Experiment gives GaAs (F-43m) an ionisation energy of 5.56 eV. Within DFT (PBE), a (10-10)-oriented surface of 2H-gallium arsenide (slab thickness = 3.5 Å) is found to have a VBM depth below vacuum of 5.23 eV.